Si(100)-(2×1):Cl with one Cl per dimer atom, etch step (*O)2(*SiCl)SiCl + HCl(g) → (*O)(*SiCl)SiCl2 + *OH (HCl breaking the Si-O back bond; O inserted in two of its back bonds), 1.18 nm² cell / transition-state theory on rev-vdW-DF2//r²SCAN+rVV10 (remark: r2SCAN+rVV10 missed its lab check on barriers) / log10 of the reaction rate per free site in s⁻¹ from the gas phase at 1 Torr and 25 °C: -16.8 / log10 of the reaction rate per free site in s⁻¹ from the gas phase at 1 Torr and 250 °C: -8.5 / log10 of the reaction rate per free site in s⁻¹ from the gas phase at 1 Torr and 600 °C: -3.9 / log10 of the elementary-step rate constant in s⁻¹ from the adsorbed state at T = 25 °C: -11.0 / log10 of the elementary-step rate constant in s⁻¹ from the adsorbed state at T = 250 °C: -1.9